{"compound": "Nb3Mo5", "space_group": "Im-3m", "system": "neutral Mo_{Nb} defect, 32-atom cell", "method": "PBEsol", "DOS near E_F (about ±0.4 eV) [states/eV per atom]": 0.548}
{"compound": "Zr4N3O", "space_group": "Cmmm", "method": "HSE06", "DOS near E_F (about ±0.4 eV) [states/eV per atom]": 0.294, "G_H [GPa]": 136.3, "Hill-averaged Young's modulus [GPa]": 345.1, "maximum phonon frequency at Γ (simulation cell) [cm-1]": 634.9, "Poisson's ratio (Voigt–Reuss–Hill average)": 0.266, "longitudinal sound speed in the polycrystalline material [km s⁻¹]": 7.616}
{"compound": "Fr2AlSb2", "space_group": "C2/c", "system": "Pb_{Al} defect, 1 in 6", "method": "r2SCAN+rVV10+SOC", "remark": "doubtful: the average over energy may be far from the value at the Fermi level itself, and can even change the other way", "DOS near E_F (about ±0.4 eV) [states/eV per atom]": 0.668}
{"compound": "Mn23C6", "space_group": "Fm-3m", "system": "Al substituting for Mn (3-fold site), 1 in 23", "method": "r2SCAN", "remark": "doubtful: the cells may be in different spin or electronic states, so their differences needn't come from the stated change", "DOS near E_F (about ±0.4 eV) [states/eV per atom]": 0.725, "spin polarisation near the Fermi level [%]": -1.06, "net spin magnetisation per cell [μ_B]": 9.362}
{"compound": "ZrTi4Pt", "space_group": "Cmmm", "method": "r2SCAN", "DOS near E_F (about ±0.4 eV) [states/eV per atom]": 1.155, "mixing enthalpy with respect to Cmmm Ti5Pt and Cmmm Zr5Pt [meV/atom]": 2.668}
{"compound": "HfZr4C5", "space_group": "C2/m", "method": "r2SCAN+SOC", "DOS near E_F (about ±0.4 eV) [states/eV per atom]": 0.135}
{"compound": "Ag5Cu2", "space_group": "R-3m", "system": "Zn_{Ag} defect (site 1 of 3), 1 in 20", "method": "GAM", "remark": "doubtful", "DOS near E_F (about ±0.4 eV) [states/eV per atom]": 0.260}
{"compound": "Mg2Al3B10", "space_group": "P6/mmm", "system": "P substituting for B (site 2 of 3), 2.5% P", "method": "HSE06", "DOS near E_F (about ±0.4 eV) [states/eV per atom]": 0.085}